Calculated properties

With LDA, we obtain for a 5-layer stack of MoS2 in AbA CaC AcA BaB AbA stacking (stacking listed bottom to top, anions in uppercase) (remark: not checked against measurements) a lattice constant (fixed at the lone layer's) of 3.120 Å, an electrostatic potential step (vacuum above minus below) of 166.2 mV and an out-of-plane 2D polarization (positive upward) of 1.472 pC/m. With rev-vdW-DF2, we obtain for parallel-stacked bilayer WS2 along the AbA BcB → AbA CaC sliding path (P⊥ = 1 GPa, sites bottom → top, anions uppercase) (remark: not checked against measurements) a lattice constant (fixed at the lone layer's) of 3.170 Å, a change in the electrostatic potential step (vacuum above minus below) of 153.8 mV, a switchable 2D polarization (half the magnitude of the change in the vertical dipole per area) of 0.681 pC/m, a 2D elastic constant C11 of one layer of 150.3 N/m and a 2D elastic constant C12 of one layer of 31.2 N/m. With rev-vdW-DF2, we obtain for a 5-layer stack of BN in Ab Bc Ca Ab Ba stacking (stacking listed bottom to top, anions in uppercase) (remark: not checked against measurements) a lattice constant (fixed at the lone layer's) of 2.509 Å, an interlayer binding energy (per interface) of 21.25 meV/Å², an electrostatic potential step (vacuum above minus below) of 421.2 mV and an out-of-plane 2D polarization (positive upward) of 3.729 pC/m. Calculations on 2L α-In2Se3 (tetrahedral sides inward, AcBbA/BcCaB → AcBbA/CaAbC sliding) (P⊥ = 4 GPa, sites bottom → top, anions uppercase) with rev-vdW-DF2 (remark: not checked against measurements; a layer's own planes slip at some shifts, so it may keep its form only by symmetry) yield a lattice constant (fixed at the lone layer's) of 4.057 Å, a change in the electrostatic potential step (vacuum above minus below) of 34.3 mV and a switchable 2D polarization (half the magnitude of the change in the vertical dipole per area) of 0.152 pC/m. Calculations on a parallel bilayer of WSe2 sliding from AbA BcB to AbA CaC stacking (at -2% biaxial strain, sites lettered from the bottom, anions in capitals) with rev-vdW-DF2 (remark: not checked against measurements) yield a lattice constant (fixed at the lone layer's with this strain) of 3.233 Å, a change in the electrostatic potential step (vacuum above minus below) of 89.8 mV, a switchable 2D polarization (half the magnitude of the change in the vertical dipole per area) of 0.397 pC/m, a 2D elastic constant C11 of one layer of 146.4 N/m and a 2D elastic constant C12 of one layer of 25.9 N/m. Calculations on parallel-stacked bilayer H-MoTe2 sliding from AbA BcB to AbA CaC (P⊥ = 8 GPa, sites bottom → top, anions uppercase) with r²SCAN+rVV10 (remark: not checked against measurements) yield a lattice constant (fixed at the lone layer's) of 3.536 Å, a change in the electrostatic potential step (vacuum above minus below) of 268.0 mV, a switchable 2D polarization (half the magnitude of the change in the vertical dipole per area) of 1.187 pC/m, a sliding barrier of 85.20 meV per unit cell, a sliding barrier per area of 7.867 meV/Å² and a peak interlayer shear stress of 1920 MPa. Calculations on a 4-layer MoSe2 slab with the stacking sequence AbA/BaB/AcA/CaC (stacking listed bottom to top, anions in uppercase) with r²SCAN+rVV10 yield a lattice constant (fixed at the lone layer's) of 3.302 Å. With LDA, we obtain for a stack of MoS2, MoS2 and WS2 (bottom to top) in AbA CaC AcA stacking (sites lettered from the bottom, anions in capitals, strained to a common lattice) (remark: not checked against measurements) a lattice constant of 3.124 Å, an electrostatic potential step (vacuum above minus below) of 124.6 mV and an out-of-plane 2D polarization (positive upward) of 1.103 pC/m. With r²SCAN+rVV10, we obtain for a parallel bilayer of InSe sliding from AbbA BccB to AbbA CaaC stacking (under a vertical pressure of 2 GPa, sites lettered from the bottom, anions in capitals) (remark: not checked against measurements) a lattice constant (fixed at the lone layer's) of 4.005 Å, a change in the electrostatic potential step (vacuum above minus below) of 10.6 mV, a switchable 2D polarization (half the magnitude of the change in the vertical dipole per area) of 0.047 pC/m, a sliding barrier of 41.56 meV per unit cell, a sliding barrier per area of 2.992 meV/Å² and a peak interlayer shear stress of 646 MPa. With optB86b-vdW, we obtain for a bilayer of WSSe (Se-W-S from the bottom) on WSe2 sliding from AbA BcB to AbA CaC stacking (stacking sequence read from the bottom up, capital letters denote anions, lattice-matched by strain) (remark: not checked against measurements) a lattice constant of 3.262 Å, a change in the electrostatic potential step (vacuum above minus below) of 86.9 mV and a switchable 2D polarization (half the magnitude of the change in the vertical dipole per area) of 0.385 pC/m. Calculations on a bilayer of H-MoSTe (S-Mo-Te from the bottom) on WSe2 sliding from AbA BaB to AbA CbC stacking (sites lettered from the bottom, anions in capitals, strained to a common lattice) with r²SCAN+rVV10 (remark: not checked against measurements) yield a lattice constant of 3.325 Å, a biaxial strain of the WSe2 layer of 0.66 %, a biaxial strain of the H-MoSTe (S-Mo-Te from the bottom) layer of -0.74 %, a magnitude of the electrostatic potential step across a lone H-MoSTe layer on this lattice of 1.536 V, a change in the electrostatic potential step (vacuum above minus below) of -40.0 mV and a switchable 2D polarization (half the magnitude of the change in the vertical dipole per area) of 0.177 pC/m.